DFT results

compound; space group; case; method; result
Li2GaAlO4; I-4, No. 82; -; PBEsol; cell volume per atom 10.4 Å^3/atom
Hf2Ti2CN3; Pmmm, No. 47; on the lattice of Hf2Zr2CN3; r2SCAN; electron-phonon resistivity at 300 K 32.4 uOhm cm
YMgPd6; P4/mmm, No. 123; -; PET-MAD-S 1.6 (machine-learned potential); lowest Γ-point phonon frequency excluding acoustic modes (imaginary reported as negative) 90.52 1/cm
ordered In0.2Al0.8Sb; I-4, No. 82; -; PBEsol; "elastic stiffness constant C13 38.96 GPa; elastic stiffness constant C33 76.61 GPa; elastic stiffness constant C44 34.95 GPa; Voigt-Reuss-Hill Poisson ratio ν_VRH 0.275; empirical Vickers hardness estimate 4.111 GPa; isotropic aggregate V_P 4.377 km s⁻¹"